DFT results

Crystal; Symmetry; System; Functional; Result
Bi2Co2Ga2O9; Pbam; -; PBE+U; "a 7.838 Å; cell parameter along the b axis 8.237 Å; length of lattice vector c 5.885 Å"
HfPtSe₄; C2/m, monoclinic; -; r2SCAN+rVV10; formation enthalpy -0.9 eV atom⁻¹
Mo₂SeTe₇W₂; Pm, monoclinic; uniaxially strained by -1.5% along [010], zero transverse strain; rev-vdW-DF2; "energy relative to the unstrained structure 2.556 meV/atom; stress along the uniaxial loading direction (positive for tension) -2.164 GPa"
Ga₂SeTe; R3m, rhombohedral; (0001) biaxial strain, ε∥ = -3.6%, ε⊥ = 0; r2SCAN+D3(BJ); "average nearest-neighbour interatomic distance 2.467 Å; minimum first-shell distance around Se 2.465 Å; largest Se–ligand distance in the first coordination shell 2.465 Å"